Calculated properties

Li6Ba8Mg2NF23 (Immm)
functional: HSE
calculated band gap: 3.84 eV

Zn₄S₃Cl₂ (I4̄m2)
functional: r2SCAN+rVV10
shear modulus: 20 GPa
Young's modulus: 52 GPa

SmPt2Ge (Pnma)
functional: LDA
formation energy: -1.02 eV/atom

CoOsSiP₇ (Pc)
functional: r²SCAN
density: 5.43 g/cm³
energy above competing phases: 95 meV/atom
cohesive energy: 4.49 eV/atom